HSE06 ΔSCF on r²SCAN+rVV10 geometries predicts that an O atom (in CH2O2; bonded to H and C) of reacted HCOOH (inserted into a surface Si-Si bond) on Si(100)-(2×1), with one Cl on each dimer atom (coverage 0.85 per nm²) (remark: not checked against measurements; other products may be lower) has an O 1s binding energy shift relative to O bonded to H and C in gas-phase HCOOH of -2.23 eV.
r²SCAN ΔSCF predicts that an O atom (neighbours Ga at 1.85 Å (which has 4 O), Zn at 1.93 Å (4 O), In at 2.17 Å (6 O); 3.27 Å from the defect) at an O vacancy (charge 0; the missing O was bonded to 1 Ga and 2 Zn; nearest metals Ga at 1.6 Å, Zn at 1.7 Å, Zn at 2.1 Å, Zn at 2.9 Å and Ga at 3.0 Å) in amorphous InGaZnO4 of low density (5.24 g/cm³) (remark: not checked against measurements; a learned potential made the glass; includes a lasting rearrangement of the glass) has an O 1s XPS binding energy shift vs. the mean over O atoms in the defect-free film of -0.05 eV.
r²SCAN ΔSCF on r²SCAN+rVV10 geometries gives an O atom (in C4H13N2OTi; bonded to H and Ti; accepting an H bond from O) of the adsorbed product of the step O-Ti(NMe2)3* + H2O → O-Ti(NMe2)2(OH)* + HNMe2 (earlier: Ti(NMe2)4 binds at O-H and loses NMe2 as HNMe2) on OH-terminated anatase TiO2(001) (4.7 terminal OH nm⁻²) (at a coverage of 0.78/nm²) (remark: not checked against measurements; the real surface's full reconstruction is left out; the product may have lower forms) an O 1s binding energy shift relative to O bonded to 2 H in gas-phase H2O of -2.99 eV, an O 1s binding-energy shift excluding final-state relaxation, relative to O coordinated to 2 H in gaseous H2O of 0.35 eV and a final-state effect on the O 1s core-electron binding energy shift from O bonded to 2 H in gaseous H2O of -3.34 eV.
LAK ΔSCF on r²SCAN geometries gives an O atom (neighbours Zn at 1.92 Å (which has 4 O), Zn at 2.02 Å (4 O), Zn at 2.07 Å (4 O), In at 2.16 Å (5 O)) in amorphous In-Zn oxide (In:Zn = 1:1) (defect-free, quenched sample 1) (remark: not checked against measurements; a learned potential made the glass) an O 1s XPS binding energy shift vs. the mean over O atoms in the defect-free film of 0.40 eV.
r²SCAN ΔSCF on r²SCAN+rVV10 geometries gives an O atom (in C2H4O2; bonded to C, and to Si of the surface) of reacted acetic acid (turned into C3H7O2 (with CH3 from the slab, on Si)) on amorphous SiO2 with 4.1 Si-CH3 per nm² (coverage 0.69 per nm²) (remark: not checked against measurements; one small patch, and a learned potential made the glass; other products may be lower) an O 1s core-level shift (CLS) from the line of O bound to C in gas-phase AcOH of -1.45 eV, a ΔBE_initial(O 1s) vs. O bonded to C in AcOH(g) of -0.09 eV and an electronic relaxation part of the oxygen 1s XPS shift, referenced to O attached to C in AcOH vapour of -1.36 eV.
HSE06 ΔSCF predicts that an O atom (bonded to 2 Si at 1.67 to 1.68 Å and 1 In at 2.34 Å; 5.4 Å from the defect's centre; 2.9 Å into the amorphous SiO2 from the interface) at an O vacancy (charge +2; 1.3 Å into the amorphous InGaZnO4 from the interface) in a stack of non-crystalline SiO2 layer over a non-crystalline InGaZnO4 underlayer (remark: atoms' shifts narrowly missed their lab check; one small model of the interface; includes a wider rearrangement of the stack; atoms move off their sites; not converged with the cell's size) has an O 1s core-level shift relative to the same atom in the defect-free structure of 1.70 eV.
r²SCAN ΔSCF predicts that an O atom (neighbours Ga at 1.82 Å (which has 4 O), In at 2.06 Å (4 O), In at 2.24 Å (5 O); 3.21 Å from the defect) at an O vacancy (charge +2; the missing O was bonded to 2 Ga and 1 Zn; nearest metals Zn at 2.1 Å, Ga at 2.7 Å, Ga at 2.9 Å, Ga at 3.3 Å and Ga at 3.3 Å) in amorphous In-Ga-Zn oxide (In:Ga:Zn = 1:2:1) (remark: not checked against measurements; a learned potential made the glass; includes a lasting rearrangement of the glass; without the cell's charged background, about 0.2 eV higher per unit of positive charge) has an O 1s XPS binding energy shift vs. the mean over O atoms in the defect-free film of -0.43 eV.
HSE06 ΔSCF predicts that an O atom (bonded to 2 Si at 1.61 Å with an angle of 144°; 4.6 Å from the defect's centre; 4.7 Å into the amorphous SiO2 from the interface) at an O vacancy (charge 0; 4.0 Å into the amorphous SiO2 from the interface) in a stack of SiO2-covered 4H-SiC(11-20) (remark: atoms' shifts narrowly missed their lab check; one small model of the interface) has an O 1s chemical shift from the average binding energy in the bulk-like region of the amorphous SiO2 in the absence of the defect of -0.12 eV.
r²SCAN ΔSCF predicts that an O atom (neighbours In at 2.09 Å (which has 4 O), In at 2.15 Å (6 O), In at 2.16 Å (3 O); 2.3 Å from the defect) at an O vacancy (charge 0; the missing O was bonded to 2 In and 2 Zn; nearest metals In at 1.7 Å, Zn at 2.2 Å, In at 2.4 Å, Zn at 2.6 Å and Zn at 3.3 Å) in amorphous In-Zn oxide (In:Zn = 2:1) (remark: not checked against measurements; a learned potential made the glass) has an O 1s XPS binding energy shift vs. the mean over O atoms in the defect-free film of -0.11 eV.
LAK ΔSCF on r²SCAN geometries predicts that the O atom (of those within 4 Å) whose 1s level changes most at an O vacancy (charge 0) in a-Ga-Zn-O (cation ratio Ga:Zn = 1:2) (remark: not checked against measurements; a learned potential made the glass; some sites include a lasting rearrangement of the glass) has a mean O 1s binding energy of 7 sites minus that of all O atoms in the defect-free film of -0.03 eV, an O 1s binding energy minus its mean over O atoms in the defect-free film, lowest of 7 sites of -0.96 eV, an Eb(O 1s, highest of 7 sites) − Eb(O 1s, defect-free film mean) of 1.10 eV and an O 1s XPS BE shift variability between sites (1 SD, n = 7) of 0.72 eV.
PBEsol ΔSCF on r²SCAN geometries predicts that the (Vac_O + N_O) complex in rock-salt magnesium oxide (charge +1, atom: O with 6 Mg at 2.07 to 2.19 Å, 2.9 Å from the defect) (remark: such values missed their lab check) has an O 1s core-electron binding energy shift (ΔCEBE) relative to the pristine lattice of 0.51 eV.
LAK ΔSCF on r²SCAN geometries predicts that an O atom (bonded to 1 Ti at 2.08 Å and 3 Hf at 2.19 to 2.25 Å; 2.8 Å from the defect's centre; 2.1 Å into the monoclinic HfO2(010) from the electrode's outer plane) at an O vacancy (2.0 Å into the monoclinic HfO2(010) from the electrode's outer plane) in a stack of TiN(001)/m-HfO2(010)/TiN(001) (+3.7 O/nm²) (remark: atoms' shifts narrowly missed their lab check; one small model of the interface; includes a wider rearrangement of the stack; atoms move off their sites; the defect has rebonded away from its first site) has an O 1s core-level shift relative to the same atom in the defect-free structure of 0.34 eV.